Computed values

| Formula | measured | Theory | Formation enthalpy [eV atom⁻¹] |
|---|---|---|---|
| ilmenite-type manganese titanate | formation enthalpy -1355.6 kJ/mol (298 K) | GGA-PBE | -2.41 |